We ran HSE06 on LiAl2Te3I (Pma2) and found that its calculated least direct gap is 2.45 eV.